Formula	Space group	Case	Method	Remark	Substitution energy E$_{sub}$ [eV]
Ga$_{5}$AlAs$_{2}$Sb$_{4}$	Pmm2	substitutional Sn impurity at the Sb site (Sn$_{Sb}$) (site 4 of 4), 1 in every 8 substituted	DFT-r2SCAN	doubtful	0.94
Y6SbP2Se3	P-1	Br substituting for P, 1 in 6	DFT-PBEsol	-	1.16
Fr$_{2}$Ga$_{3}$	Fmmm	substitutional Sn impurity at the Ga site (Sn$_{Ga}$) (5-fold site), 1 in every 18 substituted	r2SCAN+D3(BJ)+SOC	doubtful: it includes the strain energy of another functional's geometry	0.40
Y$_{4}$Zr$_{3}$O$_{12}$	P-1	substitutional S impurity at the O site (S$_{O}$) (site 1 of 6), 1 in every 24 substituted	r2SCAN+D3(BJ)	doubtful: it includes the strain energy of another functional's geometry	3.50
Y6SbP2S3	P-1	Se substituting for S (site 2 of 2), 1 in 9	PET-OMAD-S (machine-learned potential)	-	0.43
YCr$_{2}$O$_{6}$	P-31m	substitutional Mn impurity at the Cr site (Mn$_{Cr}$), 1 in every 6 substituted	DFT-r2SCAN	doubtful	0.32
La9In3N2	P-3m1	C substituting for N, 1 in 4	DFT-HSE06	-	2.25
LaAuGa2	R-3m	Si substituting for Ga, 1 in 16	DFT-HSE06	-	0.10